- WSSe (space group Pm), neutral vacant sulfur site (site 1 of 4), 24 atoms per supercell, pure elements as reference: r²SCAN+D3(BJ) ΔE_f 3.84 eV
- SnB2TiO6 (space group R-3), neutral oxygen self-interstitial, 40 atoms per supercell, pure elements as reference: HSE06 (remark: doubtful: it includes the strain energy of another functional's geometry) ΔE_f -0.34 eV
- YbNi2Ge2 (space group I4/mmm), neutral boron at an interstitial site, 25 atoms per supercell, pure elements as reference: HSE06 (remark: doubtful: it includes the strain energy of another functional's geometry) ΔE_f 1.36 eV
- Ga3AlP2Sb2 (space group Amm2), neutral Al vacancy, 32-atom cell, from the pure elements: HSE06 (remark: doubtful: it includes the strain energy of another functional's geometry) ΔE_f 3.19 eV
- Sc4Sn3 (space group I-43d), neutral vacant tin site, 28-atom supercell, Sn-rich conditions: PBEsol ΔE_f 3.18 eV
- Ca3Cu2O5 (space group Immm), neutral O interstitial, 50-atom cell, from the pure elements: HSE06 (remark: doubtful: it includes the strain energy of another functional's geometry) ΔE_f 1.36 eV
- BaTi2AlO6 (space group Cm), neutral vacant titanium site (5-fold site), 30 atoms per supercell, pure elements as reference: r2SCAN ΔE_f 5.27 eV
- Cd5HgSe4Te2 (space group Cm), neutral Te vacancy (next to 3 Cd and 1 Hg), 36-atom cell, from the pure elements: SCAN+rVV10 (remark: doubtful: it includes the strain energy of another functional's geometry) ΔE_f 1.75 eV
- Sc6O5 (space group C2/m), neutral Sc vacancy (site 1 of 2), 33-atom cell, O-rich: HSE06 (remark: doubtful: it includes the strain energy of another functional's geometry) ΔE_f -4.71 eV
- CsRbS2 (space group Imm2), neutral vacant rubidium site, 32 atoms per supercell, pure elements as reference: PBEsol ΔE_f 2.46 eV
- YSc3In2N6 (space group P3m1), neutral yttrium on the indium site (site 1 of 2), 48 atoms per supercell, pure elements as reference: PBEsol ΔE_f -3.90 eV
- Ge4S2SeTe (space group R3m), neutral S-on-Se antisite, 32-atom cell, from the pure elements: PET-MAD-S 1.6 (machine-learned potential) ΔE_f -0.02 eV
- Ba3Hg10In (space group C2/m), neutral In-on-Hg antisite (11-fold site), 28-atom cell, from the pure elements: r²SCAN+SOC (remark: doubtful: it includes the strain energy of another functional's geometry) ΔE_f -0.03 eV
- Nb14WFe (space group P4/mmm), neutral vacant niobium site (site 5 of 5), 32 atoms per supercell, pure elements as reference: PET-OMat-S (machine-learned potential) ΔE_f 2.98 eV
- CsRbNa2Se2 (space group P4mm), neutral Na interstitial, 24-atom cell, from the pure elements: PET-OMat-S (machine-learned potential) ΔE_f 1.49 eV
- CuIn4 (space group C2/m), neutral Cu vacancy, 30-atom cell, In-rich: r2SCAN ΔE_f 0.33 eV
- La5Ge2Te (space group Fmmm), neutral tellurium self-interstitial, 32 atoms per supercell, pure elements as reference: PBEsol ΔE_f -0.71 eV
- MgSc2In (space group Pmmm), neutral vacant indium site, 32 atoms per supercell, pure elements as reference: r²SCAN+SOC (remark: doubtful: it includes the strain energy of another functional's geometry) ΔE_f 2.73 eV
- Sc4Ag2InAl (space group R-3m), neutral In-on-Ag antisite, 32-atom cell, from the pure elements: r²SCAN+SOC (remark: doubtful: it includes the strain energy of another functional's geometry) ΔE_f -0.37 eV
- PdCl2 (palladium(II) chloride), neutral vacant palladium site in a sheet, 36-atom supercell, Pd-rich conditions: SevenNet-0 (machine-learned potential) ΔE_f 0.63 eV
- Co8NiB2Si4 (space group I-42m), neutral nickel on the cobalt site, 30 atoms per supercell, pure elements as reference: SevenNet-l3i5 (machine-learned potential) ΔE_f -0.06 eV
- SrRhGe3 (space group I4mm), neutral vacant germanium site (4-fold site), 25 atoms per supercell, pure elements as reference: r2SCAN ΔE_f 1.60 eV
- AgCu2SbSe4 (space group I-42m), neutral silver on the selenium site, 32 atoms per supercell, pure elements as reference: r2SCAN ΔE_f 1.23 eV
- LiH3Se2O6 (space group P1), neutral selenium self-interstitial, 72 atoms per supercell, pure elements as reference: PET-OMat-S (machine-learned potential) ΔE_f 2.20 eV